Simulation summary

formula; symmetry; method; remark; result
B1 In2 La1 O6; No. 155; MACE-MPA-0 (machine-learned potential); -; E_f -2.08 eV/atom
Co1 Ge1 Pd1; No. 194; PBEsol; not the ground state; density of electronic states g(E) within roughly 0.2 eV on either side of the Fermi level 0.833 states/eV per atom
SiCO4; C2221; PBE; -; volume 10.6 A^3/atom
Al1 Se3 Y1; No. 167; PET-MAD-S 1.6 (machine-learned potential); -; volume 22.9 A^3/atom